First-principles data

Task: estimate the r2SCAN+rVV10 result for KPbHgCl5 (C2/c, no. 15).
Answer: volume 32 Å³/atom

Q: What does r2SCAN+rVV10 give for CsK2Cu3P2 (R-3m, no. 166)?
A: The mean Bader basin volume (Cs) is 34.9 Å³, the mean Bader basin volume (K) is 20.1 Å³, the mean Bader basin volume (Cu) is 18.8 Å³ and the mean Bader basin volume (P) is 29.9 Å³.

Task: estimate the r2SCAN result for cubic HfV2O7 (Pa-3, no. 205).
Answer: bulk over shear modulus 2.30, longitudinal sound speed 5.77 km/s, transverse sound speed 3.02 km/s, mean sound speed 3.38 km/s, Debye temperature 388 K and minimum lattice thermal conductivity 0.98 W/(m K)

Q: What does r2SCAN+rVV10 give for C14H19BF2O3 (P-1, no. 2)?
A: The formation energy is -0.5 eV/atom.

Q: What does r2SCAN+U give for CrIrO4 (Cmmm)?
A: The nearest neighbours (Ir–O) is 1.93 Å and the nearest neighbours (Cr–O) is 1.94 Å.

Task: estimate the r2SCAN+U+rVV10 result for Hg2V3Cl8 (C2/m, no. 12).
Answer: formation energy -1.2 eV/atom

Task: estimate the r2SCAN+rVV10 result for KSrBeCl5 (C2/c, no. 15).
Answer: field gradient Vzz (K) -2.45 ×10²¹ V/m², field gradient's asymmetry (K) 0.89, quadrupole coupling size (K) 3.57 MHz, highest NQR line (K) 2.01 MHz, field gradient Vzz (Sr) -7.29 ×10²¹ V/m² and field gradient's asymmetry (Sr) 0.42

Q: What does r2SCAN give for Fe12P5 (R32, no. 155)?
A: The magnetisation is 1.49 T and the spin polarisation at Fermi level is -28 %.

Q: What does r2SCAN give for IrCu2Al4 (Cmmm, no. 65)?
A: The permittivity at 633 nm (ε1) is 7.5 and the permittivity at 633 nm (ε2) is 15.

Task: estimate the HSE06 result for Ag5PSe4Br2 (Amm2).
Answer: calculated band gap 1.9 eV

Task: estimate the r2SCAN result for SrMgNi2In4 (Amm2, no. 38).
Answer: reflectance (450 nm) 55 %, reflectance (550 nm) 55 %, reflectance (633 nm) 56 % and reflectance (650 nm) 56 %

Q: What does r2SCAN give for Nb2Ru3In (P4/mmm, no. 123)?
A: The volume is 16 Å³/atom.